Calculated properties

| Crystal | Theory | Remark | Result |
|---|---|---|---|
| V(100) substrate with a pseudomorphic Au coating | r2SCAN+rVV10 | this method missed its lab check on wetting; the slab's magnetism may be an artefact | layer 1 addition energy per atom, relative to the equilibrium bulk metal (negative: wets) -0.95 eV; formation energy per atom of monolayer 2 relative to the unstrained bulk metal -0.08 eV; formation energy per atom of monolayer 3 relative to the unstrained bulk metal 0.07 eV; areal energy cost of depositing the first monolayer from the bulk metal (negative if favorable) -1.72 J m⁻²; per-atom atomization energy of the first adsorbed monolayer, to free atoms and the bare substrate 4.77 eV; subsurface burial energy of the first monolayer, per atom (negative if burial is favored) 0.79 eV |
| pseudomorphic rhenium on a single layer of WS₂ | r2SCAN+rVV10 | this method missed its lab check on wetting | layer 1 addition energy per atom, relative to the equilibrium bulk metal (negative: wets) 4.02 eV; formation energy per atom of monolayer 2 relative to the unstrained bulk metal -0.45 eV; formation energy per atom of monolayer 3 relative to the unstrained bulk metal 1.01 eV; areal energy cost of depositing the first monolayer from the bulk metal (negative if favorable) 7.41 J m⁻²; per-atom atomization energy of the first adsorbed monolayer, to free atoms and the bare substrate 3.94 eV |
| pseudomorphic hafnium on a single layer of MoS₂ | PBEsol | the same calculation in r2SCAN+rVV10 missed its lab check on wetting | layer 1 addition energy per atom, relative to the equilibrium bulk metal (negative: wets) 0.91 eV; formation energy per atom of monolayer 2 relative to the unstrained bulk metal -0.22 eV; formation energy per atom of monolayer 3 relative to the unstrained bulk metal 0.02 eV; areal energy cost of depositing the first monolayer from the bulk metal (negative if favorable) 1.71 J m⁻²; per-atom atomization energy of the first adsorbed monolayer, to free atoms and the bare substrate 6.15 eV |
| Ir(110) substrate with a pseudomorphic W coating | r2SCAN+rVV10 | this method missed its lab check on wetting | layer 1 addition energy per atom, relative to the equilibrium bulk metal (negative: wets) -0.11 eV; formation energy per atom of monolayer 2 relative to the unstrained bulk metal 0.59 eV; formation energy per atom of monolayer 3 relative to the unstrained bulk metal 0.33 eV; areal energy cost of depositing the first monolayer from the bulk metal (negative if favorable) -0.17 J m⁻²; per-atom atomization energy of the first adsorbed monolayer, to free atoms and the bare substrate 8.46 eV; subsurface burial energy of the first monolayer, per atom (negative if burial is favored) -0.72 eV |
| gold film strained to the in-plane lattice constant of bare ZrN(100) | PBEsol | the same calculation in r2SCAN+rVV10 missed its lab check on wetting | layer 1 addition energy per atom, relative to the equilibrium bulk metal (negative: wets) 0.55 eV; formation energy per atom of monolayer 2 relative to the unstrained bulk metal 0.10 eV; formation energy per atom of monolayer 3 relative to the unstrained bulk metal 0.00 eV; areal energy cost of depositing the first monolayer from the bulk metal (negative if favorable) 0.85 J m⁻²; per-atom atomization energy of the first adsorbed monolayer, to free atoms and the bare substrate 3.18 eV |
| Au(110) substrate with a pseudomorphic W coating | RPBE | the same calculation in r2SCAN+rVV10 missed its lab check on wetting; includes a change of the substrate itself | layer 1 addition energy per atom, relative to the equilibrium bulk metal (negative: wets) 2.90 eV; formation energy per atom of monolayer 2 relative to the unstrained bulk metal 0.09 eV; areal energy cost of depositing the first monolayer from the bulk metal (negative if favorable) 3.73 J m⁻²; per-atom atomization energy of the first adsorbed monolayer, to free atoms and the bare substrate 4.75 eV; subsurface burial energy of the first monolayer, per atom (negative if burial is favored) -1.06 eV |
| W(100) substrate with a pseudomorphic Ti coating | r2SCAN+rVV10 | this method missed its lab check on wetting; the slab's magnetism may be an artefact | layer 1 addition energy per atom, relative to the equilibrium bulk metal (negative: wets) -1.75 eV; formation energy per atom of monolayer 2 relative to the unstrained bulk metal 0.02 eV; formation energy per atom of monolayer 3 relative to the unstrained bulk metal 0.09 eV; areal energy cost of depositing the first monolayer from the bulk metal (negative if favorable) -2.80 J m⁻²; per-atom atomization energy of the first adsorbed monolayer, to free atoms and the bare substrate 6.62 eV; subsurface burial energy of the first monolayer, per atom (negative if burial is favored) 1.63 eV |
| Ag(100) substrate with a pseudomorphic Os coating | rev-vdW-DF2 | the same calculation in r2SCAN+rVV10 missed its lab check on wetting | layer 1 addition energy per atom, relative to the equilibrium bulk metal (negative: wets) 3.05 eV; formation energy per atom of monolayer 2 relative to the unstrained bulk metal -0.76 eV; formation energy per atom of monolayer 3 relative to the unstrained bulk metal 1.02 eV; areal energy cost of depositing the first monolayer from the bulk metal (negative if favorable) 5.79 J m⁻²; per-atom atomization energy of the first adsorbed monolayer, to free atoms and the bare substrate 5.66 eV; subsurface burial energy of the first monolayer, per atom (negative if burial is favored) -0.80 eV |